Computed values

Mn1 S6 Ta3 [P6₃22, #182] / r2SCAN meta-GGA / log moment slope with log volume: 0.27 / hydrostatic bulk modulus: 74.5 GPa
Ba6 Rh2 Te1 [P3̄1m, #162] / r2SCAN meta-GGA / mean Bader basin volume (Ba): 43.1 Å³ / mean Bader basin volume (Rh): 48.9 Å³ / mean Bader basin volume (Te): 63.0 Å³
Au1 V3 [Cmmm, #65] / r2SCAN meta-GGA / absorption of a small sphere in water (400 to 700 nm): 11 μm²/μm³ / absorption of a small sphere in water (700 to 1350 nm): 3.6 μm²/μm³
Ba2 Pd4 Pt1 Sn3 [P4̄m2, #115] / r2SCAN meta-GGA / mean Bader basin volume (Ba): 25.5 Å³ / mean Bader basin volume (Pd): 22.7 Å³ / mean Bader basin volume (Pt): 24.8 Å³ / mean Bader basin volume (Sn): 23.1 Å³
CrFeRh6 [P4/mmm] / r2SCAN meta-GGA / nearest neighbours (Cr–Rh): 2.67 Å / nearest neighbours (Fe–Rh): 2.67 Å / nearest neighbours (Rh–Rh): 2.67 Å
Ti2SeS3 [R-3m] / r2SCAN+rVV10 / electrons per atom (filled shells, Ti 3d): 2.6 / electrons per atom (filled shells, Se 4p): 4.4 / band centre from the Fermi level (filled shells, Se 4p): -2.72 eV / electrons per atom (filled shells, S 3p): 4.6 / band centre from the Fermi level (filled shells, S 3p): -3.13 eV
Co3 O14 P4 Pb1 [P2₁/c, #14] / HSE06 hybrid DFT / sizes of the largest moments within atomic spheres (Co): 2.66 μB
Ba1 S5 Th2 [P2₁/c, #14] / r2SCAN+rVV10 / field gradient Vzz (Ba): 7.64 ×10²¹ V/m² / field gradient's asymmetry (Ba): 0.23 / quadrupole coupling size (Ba): 43.6 MHz / highest NQR line (Ba): 22.0 MHz
Ba2Pd3Cu [R-3m] / r2SCAN meta-GGA / mean interband ε2 from 800 to 2500 nm: 19
Na1 O11 V6 [Cmc2₁, #36] / r2SCAN+U / calculated least direct gap: 0.54 eV
Ni5 O24 P6 Sb1 [R3, #146] / r2SCAN+U / shear modulus: 50.3 GPa / Young's modulus: 130 GPa / Poisson ratio: 0.29 / density: 3.81 g/cm³ / hydrostatic bulk modulus: 104 GPa / universal anisotropy index: 0.08
YZr4Zn5 [P4/mmm] / r2SCAN meta-GGA / states at the Fermi level: 0.43 per eV per atom